Simulation summary

cubic Li2MgGe in No. 216 by DFT-r2SCAN -> shear modulus 38 GPa, Young's modulus 88 GPa
orthorhombic WTeS in No. 58 by DFT-r2SCAN -> electronic permittivity by r2SCAN 13.03
orthorhombic NiCo2AsTe2 in No. 63, (001) face, slab: large by DFT-r2SCAN -> adsorption energy of O by r2SCAN 1.56 eV, adsorption energy of OH by r2SCAN 1.06 eV, adsorption energy of O less that of OH by r2SCAN 0.51 eV
trigonal MgZr2N3 in No. 164 by DFT-r2SCAN -> net magnetic moment 0.0 μB/atom
trigonal Li18CaMg2Hf6Zr6N24 in No. 164, neutral N vacancy, N-rich regime by DFT-r2SCAN -> formation energy 4.1 eV
tetragonal Ti5CN4 in No. 87 by DFT-r2SCAN -> volume 10 Å³/atom
orthorhombic Cs2Sr3Ti4O11F2 in No. 38, (100) face by r2SCAN+rVV10 -> surface energy 0.2 J/m2
cubic Ca3CdSe4 in No. 221 by r2SCAN+rVV10 -> density 4.55 g/cm³, energy above competing phases 36 meV/atom, cohesive energy 4.25 eV/atom